{"compound": "Mg2B", "space_group": "P-3m1", "method": "DFT-r2SCAN", "nearest-neighbour spacing d(B–B) [Å]": 1.81, "NN Mg–B separation [Å]": 2.44, "nearest-neighbour spacing d(Mg–Mg) [Å]": 3.14}
{"compound": "URh2Ge2", "space_group": "P4/nmm", "method": "DFT-r2SCAN", "NN Rh–Ge separation [Å]": 2.40, "NN U–Ge separation [Å]": 3.20}
{"compound": "Ca3Hg2", "space_group": "P4/mbm", "method": "DFT-r2SCAN", "NN Ca–Hg separation [Å]": 3.22}
{"compound": "MnPtCu2", "space_group": "I-4m2", "method": "DFT-r2SCAN", "NN Mn–Cu separation [Å]": 2.64, "NN Mn–Pt separation [Å]": 2.64, "NN Pt–Cu separation [Å]": 2.64}
{"compound": "Cu3NpCl8", "space_group": "P-1", "method": "r2SCAN+rVV10", "NN Cu–Cl separation [Å]": 2.29, "NN Np–Cl separation [Å]": 2.58}
{"compound": "CaCuScSe3", "space_group": "P21/m", "method": "DFT-r2SCAN", "NN Cu–Se separation [Å]": 2.43, "NN Sc–Se separation [Å]": 2.68, "NN Ca–Se separation [Å]": 2.97}
{"compound": "La8RuRh3", "space_group": "C222", "method": "DFT-r2SCAN", "NN La–Ru separation [Å]": 2.80, "NN La–Rh separation [Å]": 2.84}
{"compound": "BaPtZn2P", "space_group": "I4mm", "method": "DFT-r2SCAN", "NN Pt–P separation [Å]": 2.46, "NN Pt–Zn separation [Å]": 2.58, "NN Ba–P separation [Å]": 3.25}
{"compound": "Sr3Ga2Ge4", "space_group": "C2/m", "method": "DFT-r2SCAN", "NN Ga–Ge separation [Å]": 2.52, "nearest-neighbour spacing d(Ge–Ge) [Å]": 2.62, "NN Sr–Ge separation [Å]": 3.09}
{"compound": "TiPt", "space_group": "Cmcm", "method": "DFT-r2SCAN", "NN Ti–Pt separation [Å]": 2.60}
{"compound": "ScHf3Ru4", "space_group": "Pmmm", "method": "DFT-r2SCAN", "NN Hf–Ru separation [Å]": 2.76, "NN Sc–Ru separation [Å]": 2.79}
{"compound": "C7H6CuMo2N4O7", "space_group": "P-1", "method": "r2SCAN+rVV10", "NN Cu–O separation [Å]": 1.89}
{"compound": "Ca2PtGe", "space_group": "P21/m", "method": "DFT-r2SCAN", "NN Pt–Ge separation [Å]": 2.47, "NN Ca–Pt separation [Å]": 2.91, "NN Ca–Ge separation [Å]": 2.95}
{"compound": "CsMgVO4", "space_group": "P21/m", "method": "DFT-r2SCAN", "NN V–O separation [Å]": 1.66, "NN Mg–O separation [Å]": 1.94, "NN Cs–O separation [Å]": 2.95}
{"compound": "CaTiO3", "space_group": "P4mm", "method": "DFT-r2SCAN", "NN Ti–O separation [Å]": 1.79, "NN Ca–O separation [Å]": 2.43}
{"compound": "Nd(HF)(BF4)2F", "space_group": "P21/m", "method": "DFT-r2SCAN", "NN H–F separation [Å]": 0.96, "NN B–F separation [Å]": 1.36, "NN Nd–F separation [Å]": 2.25}